Task: estimate the ωB97M-V/SMD//B3LYP-D4 with no outer waters result for aqueous-phase [Ti(C$_5$H$_7$O$_2$)(OH)(H$_2$O)$_3$]2+ (octahedral, singlet, ligand bound by 2 carbonyl O; ligand, in any protonation state: acetylacetonate).
Answer: lowest Wiberg bond order from Ti to the ligand's carbonyl O 0.69, highest Wiberg bond order from Ti to the ligand's carbonyl O 0.70, bond order between titanium and coordinated OH⁻ from Wiberg analysis 1.26, smallest Wiberg bond order among the Ti–OH2 bonds 0.35 and largest Ti–water Wiberg bond order 0.38